| formula | space group | case | functional | remark | energy relative to the Pmm2 order [meV/atom] |
|---|---|---|---|---|---|
| monoclinic HgCdSeTe | Pm | - | SCAN | doubtful: it includes the strain energy of another functional's geometry | -1.815 |
| orthorhombic In₃P₂As | Pmn2₁ | - | PBEsol | - | -0.679 |
| double perovskite ScBa2TaO6 | Fm-3m | P4/mmm order with 100% unlike pairs | r2SCAN | - | -63.13 |
| tetragonal In₂SbAs | P-4m2 | P-4m2 ordering, 22% unlike pairs | PBEsol | doubtful: it includes the strain energy of another functional's geometry | -2.339 |
| orthorhombic In₂AlGaAs₃Sb | Amm2 | Amm2 ordering, 50% unlike pairs | PET-MAD-S 1.6 (machine-learned potential) | - | 10.35 |
| tetragonal MgHg₂ZnSe₄ | P-4m2 | - | SevenNet-l3i5 (machine-learned potential) | - | 6.418 |
| monoclinic Nb₄CN₃ | C2/m | P-3m1 atomic arrangement | PBEsol | doubtful: it includes the strain energy of another functional's geometry | -1.952 |
| monoclinic Sc₂InGaN₄ | C2 | - | LDA | - | 5.492 |